Computed values

| Formula | Symmetry | Case | Functional | Result | observed |
|---|---|---|---|---|---|
| tetragonal Hf15SiO32 | No. 121 | - | DFT (r2SCAN) | density 10.01 g/cm³; energy above competing phases 60 meV/atom; cohesive energy 7.68 eV/atom | - |
| Sr2Al2TaNbO10 | P2/c | - | DFT (r2SCAN) | density 5.18 g/cm³; cohesive energy 6.62 eV/atom | - |
| hexagonal K3BaSi8 | No. 191 | - | DFT (r2SCAN) | density 2.66 g/cm³; energy above competing phases 119 meV/atom; cohesive energy 3.56 eV/atom; states at Fermi level 0.44 per eV per atom | - |
| tetragonal TiZn4 | No. 87 | spin-restricted | DFT (r2SCAN) | density 7.01 g/cm³; cohesive energy 2.15 eV/atom; states at Fermi level 0.712 per eV per atom | - |
| trigonal AuIn4Te2 | No. 164 | - | r²SCAN+rVV10 | density 7.63 g/cm³; cohesive energy 3.00 eV/atom; states at Fermi level 0.451 per eV per atom | - |
| GaAl3P4 | Cm | - | r²SCAN+rVV10 | density 2.80 g/cm³; energy above competing phases 9 meV/atom; cohesive energy 4.22 eV/atom | - |
| triclinic Sc15Sb17S48 | No. 1 | - | DFT (r2SCAN) | density 3.87 g/cm³; energy above competing phases 48 meV/atom; cohesive energy 4.21 eV/atom | - |
| triclinic CuO | No. 2 | - | r²SCAN+U | density 6.57 g/cm³ | CuO (tenorite, C2/c): density 6.509 g/cm³ (X-ray) |
| orthorhombic CrFeAl4 | No. 65 | - | revTPSS | density 4.53 g/cm³; states at Fermi level 0.57 per eV per atom | - |
| tetragonal Hf2ZrGeO8 | No. 121 | - | DFT (r2SCAN) | density 8.25 g/cm³; energy above competing phases 11 meV/atom; cohesive energy 7.04 eV/atom | - |
| tetragonal TaVO4 | No. 113 | - | r²SCAN+U | density 7.39 g/cm³ | - |
| hexagonal KNbSe2 | No. 194 | - | r²SCAN+rVV10 | density 5.33 g/cm³; energy above competing phases 7 meV/atom; cohesive energy 4.47 eV/atom | - |